DFT results

With r²SCAN, we obtain for Pd₅CuZn₆ (#65) a states at the Fermi level per eV per atom of its element (Pd 4d) of 0.12, a states at the Fermi level per eV per atom of its element (Cu 3d) of 0.069 and a states at the Fermi level per eV per atom of its element (Zn 3d) of 0.007.

With r²SCAN, we obtain for Sc5Rh4Si10 (P4/mbm) a states at the Fermi level per eV per atom of its element (Sc 3d) of 0.62, a states at the Fermi level per eV per atom of its element (Rh 4d) of 0.30 and a states at the Fermi level per eV per atom of its element (Si 3p) of 0.22.

With r²SCAN, we obtain for Ba₂Ru₂Ge₂N (#12) a states at the Fermi level per eV per atom of its element (Ba 5d) of 0.32, a states at the Fermi level per eV per atom of its element (Ru 4d) of 0.59, a states at the Fermi level per eV per atom of its element (Ge 4s) of 0.014, a states at the Fermi level per eV per atom of its element (Ge 4p) of 0.26 and a states at the Fermi level per eV per atom of its element (N 2p) of 0.21.

Calculations on FeIr6Zn (P4/mmm) with r²SCAN yield a states at the Fermi level per eV per atom of its element (Fe 3d) of 0.41, a states at the Fermi level per eV per atom of its element (Ir 5d) of 0.90 and a states at the Fermi level per eV per atom of its element (Zn 3d) of 0.024.

With r²SCAN, we obtain for YbPd₅Ga₂ (#139) a states at the Fermi level per eV per atom of its element (Yb 5d) of 0.47, a states at the Fermi level per eV per atom of its element (Yb 4f) of 3.96, a states at the Fermi level per eV per atom of its element (Pd 4d) of 0.22, a states at the Fermi level per eV per atom of its element (Ga 4s) of 0.070 and a states at the Fermi level per eV per atom of its element (Ga 4p) of 0.36.

Calculations on TmAgSi (#189) with r²SCAN yield a states at the Fermi level per eV per atom of its element (Tm 5d) of 0.23, a states at the Fermi level per eV per atom of its element (Ag 4d) of 0.023 and a states at the Fermi level per eV per atom of its element (Si 3p) of 0.10.

Calculations on LaRuSb3 (Pbcm) with r²SCAN+rVV10 yield a states at the Fermi level per eV per atom of its element (La 5d) of 0.40, a states at the Fermi level per eV per atom of its element (La 4f) of 0.10, a states at the Fermi level per eV per atom of its element (Ru 4d) of 0.95, a states at the Fermi level per eV per atom of its element (Sb 5s) of 0.038 and a states at the Fermi level per eV per atom of its element (Sb 5p) of 0.27.

With r²SCAN, we obtain for WRh2 (Pnma) a states at the Fermi level per eV per atom of its element (W 5d) of 0.45 and a states at the Fermi level per eV per atom of its element (Rh 4d) of 0.42.